formula & symmetry & case & observed & method & remark & result \\
\hline
Sr2IrH5 & I4mm & +1.2% uniaxial strain along [001] & - & GGA-PBEsol & - & calculated band gap 0.6 eV \\
Sc5Al2N7 & #166 & (0001) in-plane biaxial strain of +1% & - & r²SCAN & - & unit-cell parameter a 3.132 angstrom; c-axis length 52.70 angstrom; ρ 4.194 g/cm^3; mean nearest-neighbor separation 2.187 angstrom; shortest center-to-vertex distance in the Al coordination polyhedron 2.129 angstrom; longest center-to-vertex distance in the Al coordination polyhedron 2.129 angstrom \\
Ti3AlN & #127 & - & - & GGA-PBEsol & - & ρ 4.505 g/cm^3; mean nearest-neighbor separation 2.186 angstrom; unit-cell parameter a 5.728 angstrom; c-axis length 4.147 angstrom; average of the 12 shortest interatomic distances from the Al site 2.890 angstrom \\
ordered Mg0.5Cd0.25Zn0.25Se & #115 & - & - & GGA-PBEsol & - & elastic stiffness c13 45.37 GPa; elastic stiffness c33 66.80 GPa; elastic stiffness c44 23.48 GPa; isotropic Poisson ratio (VRH) 0.352; polycrystalline longitudinal elastic wave velocity vl 4.138 km/s; polycrystalline transverse sound velocity 1.978 km/s \\
Mg2Cd3ZnTe6 & #115 & - & - & PET-MAD-S 1.6 (machine-learned potential) & - & bulk elastic modulus 39 GPa \\
B2 MnPd & #221 & (110) in-plane biaxial strain of +1% & - & GGA-PBEsol & not the ground state; without LO-TO splitting & highest phonon wavenumber at q = 0 (without LO–TO splitting) 212 cm^-1 \\
ordered In0.75Al0.25As0.25Sb0.75 & #8 & - & - & PET-OMAD-S+D3(BJ) (machine-learned potential) & - & GH 21.39 GPa; Young's modulus (Voigt–Reuss–Hill average) 56.32 GPa; highest Γ-point phonon frequency of the simulation cell 321.2 cm^-1; isotropic Poisson ratio (VRH) 0.317; empirically predicted hardness HV 3.230 GPa; polycrystalline longitudinal elastic wave velocity vl 3.789 km/s \\
YPdAu4 & #216 & - & - & r2SCAN-L & - & DOS within ~0.2 eV of EF 0.576 states/eV per atom \\
RbCsMgBr3Cl & #44 & - & - & GGA-PBEsol & - & bulk elastic modulus 19 GPa \\
TiAs & #187 & (0001) in-plane biaxial strain of -1% & - & HSE12s & - & net magnetization 0.5 μB per atom \\
β-Nb2C & #162 & - & a = 5.417, c = 4.972 Å (hexagonal); Nb2C (hexagonal): density = 7.8 g/cm³ (298 K) & r²SCAN & - & unit-cell parameter a 5.432 angstrom; c-axis length 4.948 angstrom; ρ 7.795 g/cm^3; mean nearest-neighbor separation 2.188 angstrom \\
CrNiIrPt & #47 & - & - & r²SCAN & - & DOS within ~0.2 eV of EF 1.029 states/eV per atom; mean Fermi speed 3.151 10⁵ m/s; spin polarization near the Fermi level 46.66 %; largest local spin magnetic moment μ_spin 2.751 μB \\
NiBiIn4 & #123 & - & - & HSE & - & lowest optical-branch frequency at the BZ center (negative for an imaginary mode) 42.28 cm^-1 \\
HfPdAgAl & #216 & same cell size and shape as HfPdAgIn & - & r²SCAN & - & DOS within ~0.2 eV of EF 0.393 states/eV per atom; mean Fermi speed 5.442 10⁵ m/s; orientationally averaged unscreened plasma frequency 4.225 eV; bulk resistivity × MFP, directional mean 16.13 10⁻¹⁶ Ω m² \\
Na2TaNb5O16 & P1 & - & - & HSE & - & calculated band gap 4.4 eV \\
Ti3Ni2Ag3 & #189 & - & - & EAM (force field) & without LO-TO splitting & highest phonon wavenumber at q = 0 (without LO–TO splitting) 278 cm^-1 \\
ordered CuAlSe1.5Te0.5 & #5 & - & - & r²SCAN & - & static dielectric constant κ 9 \\
BeCu2Br4 & #121 & - & - & PET-OMAD-S (machine-learned potential) & - & GH 12.91 GPa; Young's modulus (Voigt–Reuss–Hill average) 33.72 GPa; elastic stiffness c11 39.25 GPa; elastic stiffness c12 19.00 GPa; elastic stiffness c13 26.14 GPa; elastic stiffness c33 43.29 GPa \\
CrS & #194 & same cell size and shape as CrSe & - & BEEF-vdW & - & lowest optical-branch frequency at the BZ center (negative for an imaginary mode) 90.16 cm^-1 \\
SnSO & #18 & same cell size and shape as PbSO & - & r2SCAN+rVV10 & without LO-TO splitting & highest phonon wavenumber at q = 0 (without LO–TO splitting) 561 cm^-1 \\
IrGa2 & #71 & - & - & GGA-PBEsol & - & DOS within ~0.4 eV of EF 0.412 states/eV per atom; highest Γ-point phonon frequency of the simulation cell 215.8 cm^-1 \\
MgPb3SnSe5 & #160 & - & - & GGA-PBEsol & - & lowest optical-branch frequency at the BZ center (negative for an imaginary mode) 34.77 cm^-1 \\
YSc3Al4Pb4 & #8 & - & - & r²SCAN & - & lowest optical-branch frequency at the BZ center (negative for an imaginary mode) 57.16 cm^-1 \\
NbAl2Mn3 & #123 & - & - & PET-OMat-S (machine-learned potential) & - & bulk elastic modulus 149 GPa \\